First-principles data

According to rev-vdW-DF2, monoclinic BiSbAs2Se2 [C2/m] (remark: doubtful: the cell and its end members may not have kept one structure) has a ΔE_mix vs. C2/m BiAsSe and C2/m SbAsSe of 2.435 meV per atom.